DFT results

| Compound | Symmetry | Case | Functional | Remark | Result | experiment |
|---|---|---|---|---|---|---|
| Al2B6N5P3 | P3m1, trigonal | +1% uniaxial strain parallel to [1-100] | GFN1-xTB (tight binding) | - | calculated energy gap 0.00 eV | - |
| body-centered cubic La | - | - | r²SCAN | doubtful: the cell is unstable against strain in DFT | C11 -17.75 GPa; C12 46.46 GPa; C44 2.73 GPa | C44 10 GPa (bcc, bcc phase, stabilised by temperature) |
| PbPd7 | Fm-3m, cubic | at the lattice parameters of Ag7Pb | HSE | - | calculated energy gap 0.00 eV | - |
| GdScSi | I4/mmm, tetragonal | under biaxial strain of +1.5% in the (001) plane | GGA-PBEsol | - | magnetic moment per atom 2.62 μ_B/atom | - |
| In2Ga2ZnCuO8 | Pm | - | MS0 | - | magnetic moment per atom 0.07 μ_B/atom | - |
| HfRb4Se4 | I-42m, tetragonal | under biaxial strain of +2.25% in the (001) plane | LDA | - | calculated energy gap 1.83 eV | - |
| Cl5InMg | Immm, orthorhombic | - | SevenNet-l3i5 (machine-learned potential) | - | bulk modulus 27 GPa | - |
| ZnCuAl4O8 | F-43m | - | GGA-PBEsol | - | magnetic moment per atom 0.07 μ_B/atom | - |
| CoNi2RuSi8 | R-3m, rhombohedral | at 6 GPa | HSE | - | mean density of states in a window of roughly ±0.4 eV centred on E_F 0.199 states/eV per atom | - |
| NbW2 | Fd-3m, cubic | - | r2SCAN-L | - | volume 17.6 Å^3/atom | - |
| ZnWO4 | P2/c | - | HSE | - | calculated energy gap 4.48 eV | - |
| MgRh4CoGa2 | P4/mmm | +3.6% shear strain between [001] and [110] | r²SCAN | - | magnetic moment per atom 0.42 μ_B/atom | - |
| Pb3HgS2Se2 | R3m | - | r2SCAN+rVV10 | doubtful: it includes the strain energy of another functional's geometry | ΔH_f -0.37 eV per atom | - |
| C4H12CuN2O4 | P21/c, monoclinic | at 2 GPa | PBEsol+D3(BJ) | - | magnetic moment per atom 0.04 μ_B/atom | - |
| ordered Cd0.75Hg0.25Te | Fmm2, orthorhombic | - | evGW0@r2SCAN | - | calculated direct band gap 1.100 eV | Cd0.75Hg0.25Te (alloy, F-43m): optical gap 1.15 eV (film, electrodeposited as x = 0.72, annealed at 300 C with Hg loss, optical absorption) |
| Ru5V | Cmmm, orthorhombic | - | MACE-MPA-0 (machine-learned potential) | - | isotropic shear modulus μ (Hill approximation) 143.7 GPa; isotropic Young's modulus in the Voigt–Reuss–Hill (VRH) scheme 369.0 GPa; VRH Poisson's ratio 0.284; speed of sound (longitudinal, polycrystalline) 6.569 km/s; polycrystalline transverse sound velocity 3.605 km/s; Debye temperature Θ_D from the average sound velocity 497.3 K | - |